With harmonic transition-state theory on optB88-vdW//rev-vdW-DF2, we obtain for the reaction H2O2* → 2 OH* on Ir(111) precovered with 7.8 Cl per nm² (1.03 nm² cell) (remark: the same calculation in rev-vdW-DF2 missed its lab check on clean surfaces' barriers; the saddle has no imaginary mode on a rigid slab; the layer rearranges into a higher form than its reference, and a lower one may exist; the search may have missed a lower arrangement of the layer; any barrier to entering the layer is left out; the saddle is mainly another motion than the bond's breaking) a log10 of the unblocked reaction probability per gas-surface encounter at 300 °C (no blocking by the layer) of -0.4. With harmonic transition-state theory on optB88-vdW//rev-vdW-DF2, we obtain for the elementary step HCOOH* → HCO* + OH* over Rh(111) at a (Cp) precoverage of 1.9 per nm² (1.57 nm² cell) (remark: the same calculation in rev-vdW-DF2 missed its lab check on clean surfaces' barriers; any barrier to entering the layer is left out) a log10 of the unblocked reaction probability per gas-surface encounter at 300 °C (no blocking by the layer) of -0.9. Calculations on the reaction Ru(cymene)(chd)* → Ru(cyclo[CH2CHCHCHCHCH])(cymene)* + H* on Ru(0001) precovered with 5.0 O per nm² (1.59 nm² cell, chd: 1,3-cyclohexadiene, cymene: p-cymene) with harmonic transition-state theory on optB88-vdW//rev-vdW-DF2 (remark: the same calculation in rev-vdW-DF2 missed its lab check on clean surfaces' barriers; any barrier to entering the layer is left out; may be too fast, as any rise to the separated fragments isn't counted) yield a log10 of the unblocked reaction probability per gas-surface encounter at 300 °C (no blocking by the layer) of 0.0. With harmonic transition-state theory on RPBE//rev-vdW-DF2, we obtain for the reaction Mo(N(CH3)2)4* → Mo(N(CH3)2)3* + N(CH3)2* on Mo(321) precovered with 3.0 N(CH3)2 per nm² (1.67 nm² cell) (remark: may be too fast, as any rise to the separated fragments isn't counted) a log10 of the unblocked reaction probability per gas-surface encounter at 300 °C (no blocking by the layer) of -39.7.